When ordered Mg$_{0.5}$Zn$_{0.5}$O (R$\bar{3}$m, No. 166) is calculated with revPBE+D3(BJ), the conduction-band effective mass is 0.29 m_0.
When tungsten manganese boride (WMnB$_{8}$) (P2/m, No. 10) is calculated with DFT (PBE), the density of states within about 0.2 eV of the Fermi energy is 0.134 states/eV per atom, the spin polarisation near the Fermi level is 14.20 % and the maximum site-projected spin moment is 0.675 μB.
We ran WC on strontium niobium hafnium oxide (Sr$_{3}$Nb$_{2}$HfO$_{9}$) (P$\bar{3}$m1, No. 164) and found that its density of states within about 0.4 eV of the Fermi energy is 0.226 states/eV per atom.
We ran SevenNet-l3i5 (machine-learned potential) on α-quartz beryllium difluoride (P3$_{1}$21, No. 152) (remark: without LO-TO splitting) and found that its top zone-centre optical mode is 821 cm-1.
We ran HSE06@PBE on a sheet of Hf$_{3}$S$_{4}$Se$_{2}$ (both in-plane lattice constants changed by -1.5%) and found that its calculated smallest valence-to-conduction band gap at the same k-point is 1.831 eV.
When ordered ScIn$_{0.5}$Ga$_{0.5}$BN$_{3}$ (C2, No. 5) is calculated with PET-MAD-S 1.6+D3(BJ) (machine-learned potential), the mean atomic volume is 11 Å3/atom.
When ordered WS$_{0.5}$Se$_{1.5}$ (P$\bar{3}$m1, No. 164) is calculated with DFT-LDA, the calculated smallest valence-to-conduction band gap at the same k-point is 1.509 eV.
When MoWS2Se2 (P3m1) is calculated with r2SCAN+D3(BJ), the length of lattice vector a is 3.232 Å, the c lattice constant is 25.43 Å, the theoretical density is 7.247 g/cm3 and the nearest-neighbor distance averaged over all atoms is 2.456 Å.